* Cs2KPuO5 in Immm: r2SCAN+U ⟨q_Bader⟩(Cs) 0.85 e, ⟨q_Bader⟩(K) 0.89 e, ⟨q_Bader⟩(Pu) 2.72 e, ⟨q_Bader⟩(O) -1.06 e
* monoclinic HgCrNpO6 in C2/c: r2SCAN+U Cr-site V_zz -5.96 ×10²¹ V/m², asymmetry parameter of the electric field gradient at Cr 0.32, Cr quadrupolar coupling magnitude 21.6 MHz, highest Cr NQR frequency 11.0 MHz
* Sr4Au5Ge3 in Cm: r2SCAN meta-GGA number of 5d electrons per gold atom in filled states 9.8, band center ε_5d − E_F of occupied Au states -4.71 eV, number of 4s electrons per germanium atom in filled states 1.7, band center ε_4s − E_F of occupied Ge states -8.45 eV, number of 4p electrons per germanium atom in filled states 3.5, band center ε_4p − E_F of occupied Ge states -2.63 eV
* orthorhombic C3H10Cl2N2Pt in Pbcm: r2SCAN+rVV10 N-site V_zz -2.54 ×10²¹ V/m², asymmetry parameter of the electric field gradient at N 0.90, N quadrupolar coupling magnitude 1.25 MHz, highest N NQR frequency 1.22 MHz, Cl-site V_zz 16.2 ×10²¹ V/m², asymmetry parameter of the electric field gradient at Cl 0.15
* monoclinic Cs2CuPuBr6 in C2/m: r2SCAN+rVV10 nearest-neighbour bond length d(Cu–Br) 2.35 angstrom, nearest-neighbour bond length d(Pu–Br) 2.85 angstrom, nearest-neighbour bond length d(Cs–Br) 3.70 angstrom
* rhombohedral Fe4CoGa2 in R-3m: r2SCAN meta-GGA CIELAB lightness L* 78, a* coordinate in CIELAB color space 0.00, CIELAB b* (+ yellow, − blue) 7, C* (CIELAB color) 7
* triclinic K4PoO4 in P-1: r2SCAN meta-GGA number of 3p electrons per potassium atom in filled states 6.0, centre of gravity of the occupied K 3p states with respect to the top of the valence band -13.19 eV, number of 6p electrons per polonium atom in filled states 2.0, centre of gravity of the occupied Po 6p states with respect to the top of the valence band -4.12 eV, number of 2p electrons per oxygen atom in filled states 5.1, centre of gravity of the occupied O 2p states with respect to the top of the valence band -1.85 eV
* monoclinic Na3Pa2TaN6 in C2/m: r2SCAN meta-GGA mean atomic volume 14 A^3/atom
* SrMgCr(PO4)2 in P-1: r2SCAN+U effective mass of electrons 21.00 m_0
* TiVCo2 in P4/mmm: r2SCAN meta-GGA elastic constant C11 304 GPa, elastic constant C12 123 GPa, elastic constant C13 129 GPa, elastic constant C33 297 GPa, elastic constant C44 95.4 GPa, elastic constant C66 95.2 GPa
* orthorhombic ordered Hf0.25Zr0.75Ru in Pmmm: r2SCAN meta-GGA average atomic basin volume of hafnium from Bader analysis 13.1 Å3, average atomic basin volume of zirconium from Bader analysis 12.9 Å3, average atomic basin volume of ruthenium from Bader analysis 21.4 Å3
* tetragonal Ca2Pd4Ga3Al in P-4m2: r2SCAN meta-GGA interband imaginary permittivity ε″ at 3 eV 5.2, interband imaginary permittivity ε″ at 5 eV 5.8
* Pb3TeO4I2 in Amm2: r2SCAN meta-GGA shear modulus of elasticity 23.1 GPa, modulus of elasticity in tension 59.0 GPa, Poisson's ratio (μ) 0.28, volumetric mass density 7.79 g/cm³, bulk modulus 40.9 GPa, A^U 0.70; vs observed: Pb3TeO4I2 (tetragonal): density 7.73 g/cm³ (powder, X-ray density)
* K2TlInCl4 in P2/m: HSE06 hybrid DFT calculated electronic band gap 3.9 eV
* monoclinic FrKMnCl4 in P2_1/m: r2SCAN+U+rVV10 shifted to the HSE06 gap refractive index for 589 nm light polarised parallel to the b-axis 1.68, principal refractive index at 589 nm (axis close to the bc-plane normal) 1.68, principal refractive index at 589 nm (axis inclined 3° to c) 1.70
* tetragonal Mg4Rh5Sn in P4/mmm: r2SCAN meta-GGA formation energy from the elements -0.5 eV atom⁻¹